Compound & System & Functional & Remark & O 1s XPS binding energy shift (initial-state approximation) referenced to the mean of all O sites in the defect-free film [eV] & ΔE$_B$(O 1s, initial state) with respect to the same site in the defect-free cell [eV] \\
\hline
a-InGaO (In:Ga = 1:5) & O atom (bonded to 1 In and 2 Ga; 3.10 Å from the defect) at an O vacancy (charge 0; the missing O was bonded to 3 Ga; nearest metals Ga at 1.7 Å, Ga at 2.2 Å, Ga at 2.2 Å, Ga at 3.4 Å and Ga at 3.5 Å) & r²SCAN & not checked against measurements; a learned potential made the glass; includes a lasting rearrangement of the glass; with the core hole its sign may differ & -0.50 & 0.09 \\
a-InZnO (In:Zn = 2:1) & O atom (bonded to 4 In; to 3 In and 1 Zn without the defect; 3.45 Å from the defect) at an O vacancy holding one H (charge -1; as H on metal; the missing O was bonded to 2 In and 1 Zn; nearest metals In at 1.4 Å, In at 2.0 Å, Zn at 3.1 Å, Zn at 3.2 Å and In at 3.7 Å) & r²SCAN & not checked against measurements; a learned potential made the glass; metals trap two of the electrons, and in HSE06 such forms are almost never as stable as charge +1; includes a lasting rearrangement of the glass; without the cell's charged background, about 0.2 eV higher per unit of positive charge; with the core hole its sign may differ & -0.17 & -0.02 \\
amorphous oxide with a metal composition of In:Ga:Zn = 5:1:6 & O atom (bonded to 1 In and 3 Zn; 2.25 Å from the defect) at an O vacancy holding one H (charge -1; as H on metal; the missing O was bonded to 4 In; nearest metals In at 1.5 Å, In at 2.1 Å, In at 2.2 Å, In at 2.5 Å and Zn at 3.7 Å) & r²SCAN & not checked against measurements; a learned potential made the glass; it may ionize in a larger cell; metals trap two of the electrons, and in HSE06 such forms are almost never as stable as charge +1; without the cell's charged background, about 0.2 eV higher per unit of positive charge; with the core hole its sign may differ & 0.23 & -0.19 \\
amorphous In-Ga oxide (In:Ga = 1:2) & O atom (bonded to 1 In and 2 Ga; 3.14 Å from the defect) at an O vacancy holding one H (charge -1; as H on metal; the missing O was bonded to 3 Ga; nearest metals Ga at 1.9 Å, Ga at 2.2 Å, Ga at 2.5 Å, Ga at 2.5 Å and Ga at 2.9 Å) & r²SCAN & not checked against measurements; a learned potential made the glass; metals trap two of the electrons, and in HSE06 such forms are almost never as stable as charge +1; includes a lasting rearrangement of the glass; without the cell's charged background, about 0.2 eV higher per unit of positive charge; with the core hole its sign may differ & -0.67 & 0.16 \\
a-InZnO (In:Zn = 1:3) & O atom (bonded to 4 Zn; 3.95 Å from the defect) at an O vacancy (charge +2; the missing O was bonded to 3 In and 1 Zn; nearest metals In at 2.0 Å, Zn at 2.3 Å, In at 2.4 Å, In at 2.7 Å and In at 3.5 Å) & r²SCAN & not checked against measurements; a learned potential made the glass; includes a lasting rearrangement of the glass; without the cell's charged background, about 0.2 eV higher per unit of positive charge; with the core hole its sign may differ & -0.29 & -0.05 \\
a-InZnO (In:Zn = 1:2) & O atom (bonded to 2 In and 1 Zn; 2.68 Å from the defect) at interstitial H (charge -1; as a hydroxyl; nearest metals Zn at 2.3 Å, In at 2.4 Å, Zn at 2.5 Å, Zn at 2.6 Å and In at 3.1 Å) & r²SCAN & not checked against measurements; a learned potential made the glass; it may ionize in a larger cell; metals trap two of the electrons, and in HSE06 such forms are almost never as stable as charge +1; includes a lasting rearrangement of the glass; without the cell's charged background, about 0.2 eV higher per unit of positive charge; with the core hole its sign may differ & -0.14 & 0.34 \\
a-InZnO (In:Zn = 5:1) & O atom (bonded to 3 In; 3.09 Å from the defect) at interstitial H (charge -1; as a hydroxyl; nearest metals Zn at 2.2 Å, In at 2.3 Å, In at 2.6 Å, In at 2.8 Å and In at 3.4 Å) & r²SCAN & not checked against measurements; a learned potential made the glass; it may ionize in a larger cell; metals trap two of the electrons, and in HSE06 such forms are almost never as stable as charge +1; without the cell's charged background, about 0.2 eV higher per unit of positive charge; with the core hole its sign may differ & 0.02 & -0.10 \\
Ga$_2$O$_3$ (amorphous) & O atom (bonded to 3 Ga; to 4 Ga without the defect; 2.30 Å from the defect) at an O vacancy holding one H (charge +1; as H on metal; the missing O was bonded to 3 Ga; nearest metals Ga at 1.9 Å, Ga at 2.1 Å, Ga at 2.1 Å, Ga at 3.0 Å and Ga at 3.2 Å) & r²SCAN & not checked against measurements; a learned potential made the glass; without the cell's charged background, about 0.2 eV higher per unit of positive charge; with the core hole its sign may differ & -0.09 & 0.27 \\
amorphous oxide with a metal composition of In:Ga:Zn = 1:3:6 & O atom (bonded to 1 Ga and 2 Zn; 2.95 Å from the defect) at an O vacancy (charge +2; the missing O was bonded to 1 Ga and 2 Zn; nearest metals Zn at 1.8 Å, Ga at 2.4 Å, Zn at 2.5 Å, Zn at 2.7 Å and Ga at 2.8 Å) & r²SCAN & not checked against measurements; a learned potential made the glass; includes a lasting rearrangement of the glass; without the cell's charged background, about 0.2 eV higher per unit of positive charge; with the core hole its sign may differ & -0.16 & 0.45 \\
amorphous oxide with a metal composition of In:Ga:Zn = 3:2:1 & O atom (bonded to 2 In and 2 Ga; 2.93 Å from the defect) at interstitial H (charge -1; as a hydroxyl; nearest metals Ga at 2.4 Å, In at 2.7 Å, Ga at 2.8 Å, Ga at 3.0 Å and Ga at 3.0 Å) & r²SCAN & not checked against measurements; a learned potential made the glass; metals trap two of the electrons, and in HSE06 such forms are almost never as stable as charge +1; without the cell's charged background, about 0.2 eV higher per unit of positive charge; with the core hole its sign may differ & 0.36 & 0.02 \\
amorphous In-Zn oxide (In:Zn = 1:1) & O atom (bonded to 1 In and 3 Zn; 3.21 Å from the defect) at an O vacancy (charge 0; the missing O was bonded to 3 In; nearest metals In at 2.0 Å, In at 2.3 Å, In at 2.6 Å, Zn at 3.2 Å and Zn at 3.3 Å) & r²SCAN & not checked against measurements; a learned potential made the glass; it may ionize in a larger cell; with the core hole its sign may differ & 0.57 & 0.19 \\
a-InGaO (In:Ga = 2:1) & O atom (bonded to 3 In and 1 Ga; 2.27 Å from the defect) at an O vacancy holding one H (charge -1; as H on metal; the missing O was bonded to 4 In; nearest metals In at 2.0 Å, In at 2.2 Å, In at 2.4 Å, In at 2.6 Å and Ga at 3.4 Å) & r²SCAN & not checked against measurements; a learned potential made the glass; it may ionize in a larger cell; metals trap two of the electrons, and in HSE06 such forms are almost never as stable as charge +1; includes a lasting rearrangement of the glass; without the cell's charged background, about 0.2 eV higher per unit of positive charge; with the core hole its sign may differ & 0.45 & 0.82 \\